Relaxed structures from a DFT study of SiHMe3 adsorbed on bare rutile TiO2(110)

They can include metastable forms and reference structures, such as a clean host or a free molecule. Learned potentials proposed many of the starting structures, and made any amorphous part.

A slab (C3H22O78SiTi36), relaxed in r2SCAN+rVV10 with the first 54 atoms held:
140
Lattice="10.9719 0 0 3.3121 10.4601 0 0 0 31" pbc="T T F"
H 0.693 0.504 5
H 3.074 2.247 5
H 5.455 3.991 5
H 7.835 5.734 5
H 10.216 7.477 5
H 12.597 9.221 5
H 6.201 1.511 5.433
O 2.484 1.582 5.391
O 4.865 3.325 5.391
H 8.581 3.255 5.433
H 10.962 4.998 5.433
O 7.245 5.068 5.391
H 2.371 6.741 5.433
O 9.626 6.812 5.391
H 4.751 8.485 5.433
O 12.007 8.555 5.391
H 7.132 10.228 5.433
O 3.415 10.299 5.391
O 6.676 0.872 6.001
O 9.057 2.615 6.001
O 11.438 4.358 6.001
O 2.846 6.102 6.001
O 5.227 7.845 6.001
O 7.608 9.588 6.001
Ti 0 0 7.27
Ti 5.486 0 7.27
O 9.032 0.152 7.27
O 4.321 1.591 7.27
Ti 2.381 1.743 7.27
Ti 7.867 1.743 7.27
O 11.413 1.895 7.27
O 6.701 3.335 7.27
Ti 4.761 3.487 7.27
Ti 10.247 3.487 7.27
O 2.821 3.639 7.27
O 9.082 5.078 7.27
Ti 1.656 5.23 7.27
Ti 7.142 5.23 7.27
O 5.202 5.382 7.27
O 11.463 6.821 7.27
Ti 4.037 6.973 7.27
Ti 9.523 6.973 7.27
O 7.583 7.125 7.27
O 2.871 8.565 7.27
Ti 6.417 8.717 7.27
Ti 11.903 8.717 7.27
O 9.963 8.869 7.27
O 5.252 10.308 7.27
O 6.676 0.872 8.538
O 9.057 2.615 8.538
O 11.438 4.358 8.538
O 2.846 6.102 8.538
O 5.227 7.845 8.538
O 7.608 9.588 8.538
O 2.401 1.731 9.304
O 4.789 3.48 9.307
O 7.165 5.22 9.314
O 9.536 6.955 9.311
O 11.922 8.703 9.304
O 3.333 10.448 9.306
O 8.643 0.691 10.548
Ti 1.23 0.838 10.466
O 11.026 2.435 10.548
Ti 3.618 2.587 10.453
O 2.435 4.18 10.546
Ti 6.004 4.333 10.489
Ti 8.361 6.06 10.499
Ti 10.741 7.802 10.46
Ti 13.128 9.55 10.463
O 4.742 1.03 10.558
O 7.122 2.771 10.566
O 9.504 4.515 10.571
O 4.812 5.925 10.555
O 11.882 6.258 10.561
O 7.194 7.669 10.56
O 3.289 8.003 10.559
O 9.574 9.41 10.551
O 5.671 9.748 10.559
Ti 6.706 0.84 10.683
Ti 9.089 2.582 10.681
Ti 11.469 4.327 10.68
Ti 2.877 6.071 10.683
Ti 5.256 7.815 10.681
Ti 7.638 9.56 10.681
O 2.397 1.737 11.842
O 4.769 3.475 11.839
O 9.547 6.974 11.848
O 11.921 8.712 11.84
O 3.327 10.453 11.844
O 7.153 5.219 11.859
O 6.697 0.85 12.53
O 9.085 2.583 12.525
O 11.471 4.332 12.527
O 2.863 6.085 12.53
O 5.236 7.838 12.525
O 7.623 9.586 12.527
Ti 2.4 1.733 13.634
Ti 4.78 3.475 13.631
Ti 9.543 6.963 13.649
Ti 11.921 8.705 13.632
Ti 3.328 10.449 13.637
Ti 7.161 5.221 13.704
O 6.678 3.345 13.934
O 9.085 5.102 13.904
O 5.231 5.323 13.941
O 11.463 6.853 13.947
O 7.632 7.086 13.913
O 9.083 0.101 13.972
O 4.305 1.614 13.965
Ti 7.884 1.728 14.008
O 11.461 1.841 13.973
Ti 10.271 3.47 13.995
O 2.864 3.582 13.973
Ti 1.677 5.217 14.011
Ti 4.052 6.961 14.008
O 2.864 8.595 13.963
Ti 6.432 8.712 13.995
O 10.019 8.825 13.955
O 5.24 10.336 13.965
Ti 8.816 10.45 14.011
O 6.693 0.861 15.079
O 9.067 2.621 15.07
O 11.439 4.36 15.077
O 2.864 6.09 15.079
O 5.258 7.823 15.07
O 7.633 9.557 15.077
H 7.146 5.203 15.777
H 8.954 7.628 16.148
H 10.021 6.153 16.162
C 9.25 6.724 16.691
Si 7.766 5.661 17.087
H 9.001 3.551 17.408
H 6.173 7.519 17.376
H 9.717 7.074 17.616
C 8.25 4.103 17.975
C 6.441 6.632 17.952
H 7.39 3.446 18.117
H 5.536 6.037 18.087
H 6.789 6.948 18.939
H 8.66 4.341 18.96

A slab (C3H22O78SiTi36), relaxed in r2SCAN+rVV10 with the first 54 atoms held:
140
Lattice="10.9719 0 0 3.3121 10.4601 0 0 0 31" pbc="T T F"
H 0.693 0.504 5
H 3.074 2.247 5
H 5.455 3.991 5
H 7.835 5.734 5
H 10.216 7.477 5
H 12.597 9.221 5
H 6.201 1.511 5.433
O 2.484 1.582 5.391
O 4.865 3.325 5.391
H 8.581 3.255 5.433
H 10.962 4.998 5.433
O 7.245 5.068 5.391
H 2.371 6.741 5.433
O 9.626 6.812 5.391
H 4.751 8.485 5.433
O 12.007 8.555 5.391
H 7.132 10.228 5.433
O 3.415 10.299 5.391
O 6.676 0.872 6.001
O 9.057 2.615 6.001
O 11.438 4.358 6.001
O 2.846 6.102 6.001
O 5.227 7.845 6.001
O 7.608 9.588 6.001
Ti 0 0 7.27
Ti 5.486 0 7.27
O 9.032 0.152 7.27
O 4.321 1.591 7.27
Ti 2.381 1.743 7.27
Ti 7.867 1.743 7.27
O 11.413 1.895 7.27
O 6.701 3.335 7.27
Ti 4.761 3.487 7.27
Ti 10.247 3.487 7.27
O 2.821 3.639 7.27
O 9.082 5.078 7.27
Ti 1.656 5.23 7.27
Ti 7.142 5.23 7.27
O 5.202 5.382 7.27
O 11.463 6.821 7.27
Ti 4.037 6.973 7.27
Ti 9.523 6.973 7.27
O 7.583 7.125 7.27
O 2.871 8.565 7.27
Ti 6.417 8.717 7.27
Ti 11.903 8.717 7.27
O 9.963 8.869 7.27
O 5.252 10.308 7.27
O 6.676 0.872 8.538
O 9.057 2.615 8.538
O 11.438 4.358 8.538
O 2.846 6.102 8.538
O 5.227 7.845 8.538
O 7.608 9.588 8.538
O 2.394 1.725 9.311
O 4.78 3.473 9.304
O 7.163 5.218 9.306
O 9.543 6.96 9.303
O 11.931 8.709 9.306
O 3.336 10.45 9.313
Ti 1.22 0.829 10.499
Ti 3.599 2.572 10.46
O 2.432 4.179 10.55
Ti 5.987 4.32 10.463
O 4.813 5.921 10.547
Ti 8.373 6.067 10.466
O 7.196 7.665 10.547
Ti 10.76 7.816 10.453
O 9.577 9.41 10.546
Ti 13.146 9.562 10.488
O 8.642 0.694 10.555
O 4.74 1.028 10.561
O 11.023 2.438 10.559
O 7.119 2.772 10.559
O 9.501 4.517 10.559
O 11.883 6.26 10.558
O 3.292 8 10.566
O 5.673 9.745 10.571
Ti 6.706 0.84 10.683
Ti 9.086 2.584 10.681
Ti 11.468 4.329 10.68
Ti 2.876 6.07 10.682
Ti 5.259 7.811 10.681
Ti 7.64 9.556 10.68
O 2.404 1.743 11.847
O 4.779 3.481 11.84
O 7.157 5.223 11.844
O 9.538 6.967 11.842
O 11.91 8.705 11.838
O 3.323 10.449 11.858
O 6.693 0.855 12.53
O 9.066 2.607 12.525
O 11.453 4.355 12.527
O 2.867 6.079 12.53
O 5.254 7.813 12.525
O 7.641 9.561 12.527
Ti 2.4 1.733 13.649
Ti 4.779 3.475 13.631
Ti 7.158 5.217 13.637
Ti 9.542 6.963 13.634
Ti 11.921 8.705 13.63
Ti 3.332 10.448 13.703
O 9.061 0.092 13.942
O 4.321 1.622 13.947
O 11.461 1.855 13.914
O 2.848 8.574 13.931
O 5.256 10.332 13.903
Ti 7.882 1.73 14.008
O 6.694 3.364 13.963
Ti 10.262 3.481 13.995
O 2.877 3.594 13.956
O 9.07 5.105 13.964
Ti 1.674 5.22 14.011
O 5.253 5.33 13.971
O 11.447 6.844 13.964
Ti 4.054 6.957 14.007
O 7.631 7.071 13.973
Ti 6.442 8.699 13.994
O 10.006 8.812 13.973
Ti 8.819 10.446 14.011
O 6.694 0.86 15.079
O 9.087 2.592 15.07
O 11.462 4.327 15.077
O 2.863 6.091 15.079
O 5.237 7.85 15.069
O 7.608 9.59 15.077
H 3.32 10.415 15.774
H 2.867 0.949 16.157
H 1.783 2.411 16.165
C 2.09 1.503 16.696
Si 0.626 0.412 17.086
H 9.959 2.228 17.395
H 5.23 8.795 17.398
H 2.558 1.844 17.625
C 10.254 1.346 17.964
C 4.455 9.317 17.96
H 9.367 0.725 18.102
H 3.613 8.632 18.082
H 10.599 1.665 18.951
H 4.843 9.556 18.953

A slab (C3H22O78SiTi36), relaxed in r2SCAN+rVV10 with the first 54 atoms held:
140
Lattice="10.9719 0 0 3.3121 10.4601 0 0 0 31" pbc="T T F"
H 0.693 0.504 5
H 3.074 2.247 5
H 5.455 3.991 5
H 7.835 5.734 5
H 10.216 7.477 5
H 12.597 9.221 5
H 6.201 1.511 5.433
O 2.484 1.582 5.391
O 4.865 3.325 5.391
H 8.581 3.255 5.433
H 10.962 4.998 5.433
O 7.245 5.068 5.391
H 2.371 6.741 5.433
O 9.626 6.812 5.391
H 4.751 8.485 5.433
O 12.007 8.555 5.391
H 7.132 10.228 5.433
O 3.415 10.299 5.391
O 6.676 0.872 6.001
O 9.057 2.615 6.001
O 11.438 4.358 6.001
O 2.846 6.102 6.001
O 5.227 7.845 6.001
O 7.608 9.588 6.001
Ti 0 0 7.27
Ti 5.486 0 7.27
O 9.032 0.152 7.27
O 4.321 1.591 7.27
Ti 2.381 1.743 7.27
Ti 7.867 1.743 7.27
O 11.413 1.895 7.27
O 6.701 3.335 7.27
Ti 4.761 3.487 7.27
Ti 10.247 3.487 7.27
O 2.821 3.639 7.27
O 9.082 5.078 7.27
Ti 1.656 5.23 7.27
Ti 7.142 5.23 7.27
O 5.202 5.382 7.27
O 11.463 6.821 7.27
Ti 4.037 6.973 7.27
Ti 9.523 6.973 7.27
O 7.583 7.125 7.27
O 2.871 8.565 7.27
Ti 6.417 8.717 7.27
Ti 11.903 8.717 7.27
O 9.963 8.869 7.27
O 5.252 10.308 7.27
O 6.676 0.872 8.538
O 9.057 2.615 8.538
O 11.438 4.358 8.538
O 2.846 6.102 8.538
O 5.227 7.845 8.538
O 7.608 9.588 8.538
O 2.402 1.731 9.305
O 4.781 3.473 9.305
O 7.167 5.221 9.306
O 9.548 6.964 9.314
O 11.919 8.701 9.315
O 3.329 10.444 9.306
Ti 1.222 0.837 10.459
O 11.024 2.436 10.545
Ti 3.606 2.584 10.467
O 2.434 4.178 10.546
Ti 5.991 4.33 10.459
O 4.814 5.923 10.545
Ti 8.376 6.077 10.474
Ti 10.748 7.814 10.495
Ti 13.12 9.551 10.474
O 8.642 0.693 10.552
O 4.739 1.03 10.559
O 7.121 2.774 10.559
O 9.502 4.516 10.566
O 11.882 6.259 10.572
O 7.195 7.667 10.552
O 3.29 8.002 10.566
O 9.574 9.411 10.558
O 5.67 9.746 10.559
Ti 6.704 0.845 10.682
Ti 9.086 2.587 10.681
Ti 11.466 4.329 10.682
Ti 2.876 6.073 10.681
Ti 5.255 7.816 10.682
Ti 7.635 9.561 10.682
O 0.02 0 11.837
O 2.395 1.737 11.843
O 4.776 3.48 11.843
O 7.149 5.22 11.837
O 9.531 6.965 11.859
O 11.921 8.714 11.859
O 6.691 0.865 12.527
O 9.08 2.595 12.526
O 11.467 4.327 12.526
O 2.877 6.072 12.526
O 5.249 7.825 12.526
O 7.62 9.58 12.527
Ti 2.397 1.732 13.637
Ti 4.779 3.476 13.637
Ti 7.161 5.216 13.63
Ti 3.331 10.446 13.63
Ti 9.536 6.961 13.672
Ti 11.922 8.709 13.672
O 9.092 0.113 13.941
O 9.061 5.087 13.921
O 11.456 6.842 13.919
O 7.614 7.065 13.941
O 2.88 8.596 13.921
O 10.007 8.821 13.931
O 4.31 1.618 13.965
Ti 7.884 1.734 14.007
O 11.466 1.846 13.97
O 6.686 3.357 13.96
Ti 10.267 3.468 14.005
O 2.869 3.585 13.974
Ti 1.676 5.214 14
O 5.245 5.324 13.97
Ti 4.059 6.957 14.005
Ti 6.432 8.705 14.008
O 5.247 10.338 13.961
Ti 8.811 10.453 14.002
O 6.705 0.843 15.073
O 9.074 2.605 15.074
O 11.442 4.367 15.074
O 2.847 6.108 15.074
O 5.242 7.834 15.074
O 7.638 9.561 15.074
H 10.011 6.197 15.998
H 12.504 8.019 15.994
H 9.007 7.722 16.119
H 11.36 9.442 16.119
C 9.525 6.923 16.661
C 11.964 8.705 16.659
H 8.765 6.369 17.216
H 12.726 9.259 17.211
H 12.307 5.672 17.748
Si 10.862 7.654 17.757
C 11.861 6.288 18.533
H 10.232 8.518 18.792
H 11.242 5.641 19.158
H 12.669 6.682 19.153

A slab (C3H22O78SiTi36), relaxed in r2SCAN+rVV10 with the first 54 atoms held:
140
Lattice="10.9719 0 0 3.3121 10.4601 0 0 0 31" pbc="T T F"
H 0.693 0.504 5
H 3.074 2.247 5
H 5.455 3.991 5
H 7.835 5.734 5
H 10.216 7.477 5
H 12.597 9.221 5
H 6.201 1.511 5.433
O 2.484 1.582 5.391
O 4.865 3.325 5.391
H 8.581 3.255 5.433
H 10.962 4.998 5.433
O 7.245 5.068 5.391
H 2.371 6.741 5.433
O 9.626 6.812 5.391
H 4.751 8.485 5.433
O 12.007 8.555 5.391
H 7.132 10.228 5.433
O 3.415 10.299 5.391
O 6.676 0.872 6.001
O 9.057 2.615 6.001
O 11.438 4.358 6.001
O 2.846 6.102 6.001
O 5.227 7.845 6.001
O 7.608 9.588 6.001
Ti 0 0 7.27
Ti 5.486 0 7.27
O 9.032 0.152 7.27
O 4.321 1.591 7.27
Ti 2.381 1.743 7.27
Ti 7.867 1.743 7.27
O 11.413 1.895 7.27
O 6.701 3.335 7.27
Ti 4.761 3.487 7.27
Ti 10.247 3.487 7.27
O 2.821 3.639 7.27
O 9.082 5.078 7.27
Ti 1.656 5.23 7.27
Ti 7.142 5.23 7.27
O 5.202 5.382 7.27
O 11.463 6.821 7.27
Ti 4.037 6.973 7.27
Ti 9.523 6.973 7.27
O 7.583 7.125 7.27
O 2.871 8.565 7.27
Ti 6.417 8.717 7.27
Ti 11.903 8.717 7.27
O 9.963 8.869 7.27
O 5.252 10.308 7.27
O 6.676 0.872 8.538
O 9.057 2.615 8.538
O 11.438 4.358 8.538
O 2.846 6.102 8.538
O 5.227 7.845 8.538
O 7.608 9.588 8.538
O 2.402 1.736 9.316
O 4.777 3.472 9.315
O 7.161 5.218 9.311
O 9.542 6.962 9.313
O 11.92 8.706 9.313
O 3.331 10.449 9.313
Ti 1.211 0.862 10.469
Ti 6.679 0.859 10.506
Ti 3.587 2.609 10.483
Ti 5.961 4.356 10.466
Ti 11.457 4.356 10.509
Ti 8.345 6.102 10.467
Ti 10.729 7.837 10.476
Ti 13.113 9.578 10.468
O 8.636 0.703 10.567
O 4.748 1.028 10.561
O 11.015 2.445 10.561
O 7.125 2.767 10.567
O 2.421 4.184 10.558
O 9.505 4.509 10.567
O 4.805 5.928 10.569
O 11.878 6.248 10.559
O 7.192 7.675 10.57
O 3.291 7.999 10.575
O 9.575 9.422 10.556
O 5.677 9.745 10.576
Ti 9.068 2.61 10.659
Ti 2.862 6.097 10.685
Ti 5.238 7.839 10.656
Ti 7.617 9.578 10.689
O 2.393 1.739 11.871
O 4.786 3.473 11.873
O 7.157 5.22 11.851
O 9.54 6.955 11.87
O 11.916 8.704 11.86
O 3.329 10.457 11.857
O 6.654 0.858 12.528
O 11.47 4.36 12.529
O 9.067 2.617 12.611
O 2.856 6.096 12.57
O 5.239 7.839 12.564
O 7.624 9.585 12.574
Ti 10.972 0.006 13.64
Ti 7.141 5.243 13.63
Ti 11.914 8.699 13.643
Ti 7.732 1.615 13.746
Ti 2.404 1.735 13.657
Ti 4.781 3.473 13.661
Ti 9.542 6.956 13.657
Ti 10.425 3.578 13.765
O 9.052 0.148 13.937
O 4.299 1.613 14.002
O 11.42 1.873 14.004
O 6.734 3.361 14.025
O 2.879 3.601 13.997
O 9.058 5.061 14.024
Ti 1.736 5.265 14.046
O 5.248 5.329 13.993
O 11.459 6.855 13.987
Ti 4.067 6.989 14.013
O 7.63 7.073 13.992
O 2.845 8.619 14.001
Ti 6.405 8.702 14.013
O 9.995 8.809 13.994
O 5.221 10.353 14
Ti 8.756 10.402 14.054
O 11.447 4.357 15.047
O 6.709 0.859 15.051
O 2.883 6.117 15.128
O 5.239 7.842 15.108
O 7.596 9.564 15.132
O 9.031 2.664 15.419
H 8.455 3.444 15.468
H 10.705 0.089 16.434
H 12.278 10.162 16.512
C 9.766 0.292 16.957
Si 9.329 2.091 17.033
H 11.645 2.93 17.214
H 6.918 1.818 17.414
H 10.503 4.156 17.731
C 10.712 3.085 17.757
C 7.718 2.375 17.906
H 7.445 3.435 17.917
H 13.226 10.4 17.983
H 10.862 2.79 18.799
H 7.778 2.049 18.947

A slab (C3H22O78SiTi36), relaxed in r2SCAN+rVV10 with the first 54 atoms held:
140
Lattice="10.9719 0 0 3.3121 10.4601 0 0 0 31" pbc="T T F"
H 0.693 0.504 5
H 3.074 2.247 5
H 5.455 3.991 5
H 7.835 5.734 5
H 10.216 7.477 5
H 12.597 9.221 5
H 6.201 1.511 5.433
O 2.484 1.582 5.391
O 4.865 3.325 5.391
H 8.581 3.255 5.433
H 10.962 4.998 5.433
O 7.245 5.068 5.391
H 2.371 6.741 5.433
O 9.626 6.812 5.391
H 4.751 8.485 5.433
O 12.007 8.555 5.391
H 7.132 10.228 5.433
O 3.415 10.299 5.391
O 6.676 0.872 6.001
O 9.057 2.615 6.001
O 11.438 4.358 6.001
O 2.846 6.102 6.001
O 5.227 7.845 6.001
O 7.608 9.588 6.001
Ti 0 0 7.27
Ti 5.486 0 7.27
O 9.032 0.152 7.27
O 4.321 1.591 7.27
Ti 2.381 1.743 7.27
Ti 7.867 1.743 7.27
O 11.413 1.895 7.27
O 6.701 3.335 7.27
Ti 4.761 3.487 7.27
Ti 10.247 3.487 7.27
O 2.821 3.639 7.27
O 9.082 5.078 7.27
Ti 1.656 5.23 7.27
Ti 7.142 5.23 7.27
O 5.202 5.382 7.27
O 11.463 6.821 7.27
Ti 4.037 6.973 7.27
Ti 9.523 6.973 7.27
O 7.583 7.125 7.27
O 2.871 8.565 7.27
Ti 6.417 8.717 7.27
Ti 11.903 8.717 7.27
O 9.963 8.869 7.27
O 5.252 10.308 7.27
O 6.676 0.872 8.538
O 9.057 2.615 8.538
O 11.438 4.358 8.538
O 2.846 6.102 8.538
O 5.227 7.845 8.538
O 7.608 9.588 8.538
O 2.399 1.735 9.315
O 4.778 3.474 9.314
O 7.16 5.219 9.311
O 9.542 6.964 9.314
O 11.919 8.707 9.315
O 3.33 10.45 9.315
Ti 1.21 0.861 10.471
Ti 6.679 0.859 10.507
Ti 3.587 2.609 10.478
Ti 5.962 4.357 10.467
Ti 11.456 4.357 10.507
Ti 8.345 6.102 10.467
Ti 10.729 7.838 10.477
Ti 13.113 9.578 10.471
O 8.636 0.704 10.566
O 4.749 1.029 10.559
O 11.015 2.446 10.566
O 7.126 2.768 10.567
O 2.42 4.184 10.557
O 9.504 4.509 10.566
O 4.805 5.928 10.569
O 11.878 6.25 10.558
O 7.191 7.675 10.57
O 3.29 7.998 10.575
O 9.574 9.423 10.557
O 5.675 9.745 10.575
Ti 9.067 2.609 10.66
Ti 2.861 6.097 10.685
Ti 5.237 7.839 10.656
Ti 7.616 9.579 10.685
O 2.397 1.738 11.864
O 4.786 3.473 11.871
O 7.158 5.22 11.852
O 9.54 6.954 11.87
O 11.915 8.707 11.863
O 3.326 10.454 11.863
O 6.661 0.858 12.528
O 11.465 4.374 12.527
O 9.064 2.616 12.615
O 2.855 6.096 12.57
O 5.237 7.841 12.564
O 7.62 9.586 12.571
Ti 0.002 0.007 13.647
Ti 2.404 1.739 13.649
Ti 7.141 5.242 13.631
Ti 11.911 8.701 13.647
Ti 4.782 3.473 13.658
Ti 9.541 6.957 13.657
Ti 7.732 1.614 13.756
Ti 10.422 3.583 13.757
O 9.051 0.146 13.964
O 4.298 1.614 13.995
O 11.423 1.882 13.969
O 6.734 3.361 14.027
O 2.88 3.603 13.99
O 9.057 5.063 14.027
Ti 1.735 5.266 14.046
O 5.248 5.33 13.992
O 11.458 6.857 13.993
Ti 4.066 6.99 14.012
O 7.629 7.073 13.991
O 2.842 8.617 14.002
Ti 6.404 8.701 14.012
O 9.991 8.81 13.99
O 5.221 10.359 14.002
Ti 8.751 10.403 14.047
O 6.696 0.859 15.047
O 11.453 4.345 15.046
O 2.883 6.116 15.129
O 5.237 7.842 15.108
O 7.593 9.565 15.129
O 9.032 2.661 15.441
H 8.458 3.441 15.501
H 0.454 0.804 16.357
H 13.274 10.24 16.374
C 10.485 0.598 16.872
Si 9.428 2.112 17.043
H 7.274 0.953 17.39
H 11.269 3.729 17.381
H 10.75 0.241 17.871
C 7.821 1.752 17.89
H 7.174 2.633 17.91
C 10.328 3.498 17.88
H 9.729 4.414 17.889
H 8.006 1.462 18.928
H 10.53 3.231 18.921

A slab (C3H22O78SiTi36), relaxed in r2SCAN+rVV10 with the first 54 atoms held:
140
Lattice="10.9719 0 0 3.3121 10.4601 0 0 0 31" pbc="T T F"
H 0.693 0.504 5
H 3.074 2.247 5
H 5.455 3.991 5
H 7.835 5.734 5
H 10.216 7.477 5
H 12.597 9.221 5
H 6.201 1.511 5.433
O 2.484 1.582 5.391
O 4.865 3.325 5.391
H 8.581 3.255 5.433
H 10.962 4.998 5.433
O 7.245 5.068 5.391
H 2.371 6.741 5.433
O 9.626 6.812 5.391
H 4.751 8.485 5.433
O 12.007 8.555 5.391
H 7.132 10.228 5.433
O 3.415 10.299 5.391
O 6.676 0.872 6.001
O 9.057 2.615 6.001
O 11.438 4.358 6.001
O 2.846 6.102 6.001
O 5.227 7.845 6.001
O 7.608 9.588 6.001
Ti 0 0 7.27
Ti 5.486 0 7.27
O 9.032 0.152 7.27
O 4.321 1.591 7.27
Ti 2.381 1.743 7.27
Ti 7.867 1.743 7.27
O 11.413 1.895 7.27
O 6.701 3.335 7.27
Ti 4.761 3.487 7.27
Ti 10.247 3.487 7.27
O 2.821 3.639 7.27
O 9.082 5.078 7.27
Ti 1.656 5.23 7.27
Ti 7.142 5.23 7.27
O 5.202 5.382 7.27
O 11.463 6.821 7.27
Ti 4.037 6.973 7.27
Ti 9.523 6.973 7.27
O 7.583 7.125 7.27
O 2.871 8.565 7.27
Ti 6.417 8.717 7.27
Ti 11.903 8.717 7.27
O 9.963 8.869 7.27
O 5.252 10.308 7.27
O 6.676 0.872 8.538
O 9.057 2.615 8.538
O 11.438 4.358 8.538
O 2.846 6.102 8.538
O 5.227 7.845 8.538
O 7.608 9.588 8.538
O 2.406 1.726 9.313
O 4.786 3.466 9.314
O 7.167 5.21 9.314
O 9.549 6.954 9.315
O 11.925 8.697 9.313
O 3.336 10.441 9.311
Ti 1.214 0.857 10.467
Ti 6.683 0.855 10.507
Ti 3.588 2.607 10.477
O 2.423 4.179 10.544
Ti 5.967 4.353 10.471
Ti 11.46 4.353 10.507
Ti 8.347 6.097 10.471
Ti 10.731 7.836 10.478
O 9.578 9.418 10.545
Ti 13.115 9.572 10.466
O 8.64 0.699 10.552
O 4.752 1.024 10.571
O 11.018 2.44 10.553
O 7.129 2.762 10.58
O 9.507 4.504 10.579
O 4.809 5.923 10.562
O 11.882 6.246 10.571
O 7.195 7.67 10.562
O 3.293 7.993 10.583
O 5.679 9.74 10.583
Ti 9.074 2.6 10.66
Ti 2.865 6.092 10.685
Ti 5.243 7.832 10.656
Ti 7.62 9.573 10.685
O 2.385 1.742 11.87
O 4.772 3.477 11.862
O 7.158 5.221 11.863
O 9.54 6.968 11.863
O 11.915 8.721 11.87
O 3.324 10.456 11.851
O 6.688 0.822 12.527
O 11.49 4.34 12.527
O 9.088 2.583 12.614
O 2.872 6.072 12.57
O 5.255 7.817 12.564
O 7.637 9.562 12.57
Ti 4.772 3.466 13.647
Ti 7.173 5.198 13.647
Ti 9.55 6.964 13.648
Ti 3.347 10.424 13.631
Ti 2.394 1.733 13.657
Ti 11.919 8.709 13.657
Ti 7.727 1.619 13.755
Ti 10.417 3.589 13.757
O 9.092 0.141 14.033
O 4.298 1.6 13.982
O 11.415 1.842 14.033
O 6.726 3.32 13.957
O 2.879 3.589 14
O 9.097 5.057 13.963
Ti 1.738 5.261 14.046
O 5.268 5.304 14.008
O 11.471 6.853 13.983
Ti 4.085 6.962 14.012
O 7.647 7.046 14.008
O 2.861 8.59 13.985
Ti 6.423 8.674 14.012
O 10.004 8.806 14.002
O 5.241 10.333 13.984
Ti 8.754 10.398 14.047
O 6.694 0.863 15.046
O 11.453 4.345 15.046
O 2.894 6.101 15.129
O 5.25 7.823 15.108
O 7.604 9.55 15.129
O 9.117 2.545 15.44
H 9.687 1.762 15.501
H 8.064 5.387 16.35
H 6.647 4.298 16.369
C 7.585 4.553 16.867
Si 8.712 3.09 17.042
H 6.961 1.381 17.389
H 10.804 4.364 17.381
H 8.534 0.785 17.912
C 7.886 1.666 17.89
H 10.997 2.69 17.889
C 10.303 3.534 17.879
H 7.323 4.915 17.865
H 7.663 1.93 18.927
H 10.107 3.807 18.92

A slab (C3H22O78SiTi36, net moment 2 μB), relaxed in r2SCAN+rVV10 with the first 54 atoms held:
140
Lattice="10.9719 0 0 3.3121 10.4601 0 0 0 31" pbc="T T F"
H 0.693 0.504 5
H 3.074 2.247 5
H 5.455 3.991 5
H 7.835 5.734 5
H 10.216 7.477 5
H 12.597 9.221 5
H 6.201 1.511 5.433
O 2.484 1.582 5.391
O 4.865 3.325 5.391
H 8.581 3.255 5.433
H 10.962 4.998 5.433
O 7.245 5.068 5.391
H 2.371 6.741 5.433
O 9.626 6.812 5.391
H 4.751 8.485 5.433
O 12.007 8.555 5.391
H 7.132 10.228 5.433
O 3.415 10.299 5.391
O 6.676 0.872 6.001
O 9.057 2.615 6.001
O 11.438 4.358 6.001
O 2.846 6.102 6.001
O 5.227 7.845 6.001
O 7.608 9.588 6.001
Ti 0 0 7.27
Ti 5.486 0 7.27
O 9.032 0.152 7.27
O 4.321 1.591 7.27
Ti 2.381 1.743 7.27
Ti 7.867 1.743 7.27
O 11.413 1.895 7.27
O 6.701 3.335 7.27
Ti 4.761 3.487 7.27
Ti 10.247 3.487 7.27
O 2.821 3.639 7.27
O 9.082 5.078 7.27
Ti 1.656 5.23 7.27
Ti 7.142 5.23 7.27
O 5.202 5.382 7.27
O 11.463 6.821 7.27
Ti 4.037 6.973 7.27
Ti 9.523 6.973 7.27
O 7.583 7.125 7.27
O 2.871 8.565 7.27
Ti 6.417 8.717 7.27
Ti 11.903 8.717 7.27
O 9.963 8.869 7.27
O 5.252 10.308 7.27
O 6.676 0.872 8.538
O 9.057 2.615 8.538
O 11.438 4.358 8.538
O 2.846 6.102 8.538
O 5.227 7.845 8.538
O 7.608 9.588 8.538
O 2.404 1.732 9.313
O 4.782 3.469 9.314
O 7.164 5.215 9.31
O 9.547 6.959 9.314
O 11.921 8.702 9.314
O 3.333 10.446 9.308
Ti 1.214 0.856 10.466
Ti 6.683 0.855 10.506
Ti 3.589 2.607 10.478
O 2.424 4.18 10.546
Ti 5.968 4.354 10.47
Ti 11.459 4.353 10.506
Ti 8.347 6.096 10.47
Ti 10.731 7.836 10.479
O 9.577 9.418 10.547
Ti 13.116 9.572 10.466
O 8.64 0.7 10.553
O 4.747 1.029 10.57
O 11.018 2.441 10.553
O 7.126 2.768 10.578
O 9.504 4.509 10.578
O 4.81 5.924 10.561
O 11.879 6.252 10.57
O 7.194 7.67 10.561
O 3.29 7.999 10.58
O 5.675 9.745 10.58
Ti 9.074 2.601 10.66
Ti 2.865 6.092 10.683
Ti 5.243 7.832 10.656
Ti 7.62 9.575 10.684
O 0.01 -0.001 11.848
O 2.38 1.743 11.869
O 4.775 3.481 11.861
O 7.156 5.224 11.859
O 9.536 6.967 11.862
O 11.916 8.726 11.869
O 6.686 0.826 12.521
O 11.486 4.343 12.521
O 9.086 2.586 12.61
O 2.87 6.076 12.566
O 5.252 7.821 12.561
O 7.635 9.565 12.566
Ti 4.779 3.466 13.647
Ti 7.166 5.208 13.646
Ti 9.548 6.958 13.649
Ti 3.347 10.424 13.63
Ti 2.384 1.738 13.658
Ti 11.919 8.72 13.658
Ti 7.725 1.624 13.754
Ti 10.414 3.594 13.756
O 9.09 0.147 14.037
O 4.292 1.605 13.982
O 11.411 1.846 14.036
O 6.728 3.325 13.963
O 2.881 3.591 13.998
O 9.093 5.058 13.968
Ti 1.737 5.263 14.041
O 5.261 5.306 14.009
O 11.469 6.861 13.982
Ti 4.082 6.966 14.012
O 7.647 7.054 14.01
O 2.857 8.591 13.987
Ti 6.422 8.679 14.012
O 10.002 8.805 13.999
O 5.243 10.337 13.987
Ti 8.753 10.401 14.042
O 6.689 0.865 15.043
O 11.453 4.35 15.042
O 2.89 6.103 15.126
O 5.248 7.827 15.106
O 7.604 9.555 15.126
O 9.116 2.549 15.437
H 9.686 1.766 15.496
H 6.649 4.303 16.374
H 8.066 5.391 16.357
C 7.587 4.555 16.872
Si 8.715 3.092 17.04
H 6.967 1.38 17.386
H 10.806 4.368 17.379
H 8.541 0.787 17.91
C 7.891 1.666 17.888
H 11.005 2.692 17.876
C 10.308 3.534 17.874
H 7.327 4.914 17.872
H 7.667 1.93 18.925
H 10.116 3.801 18.917
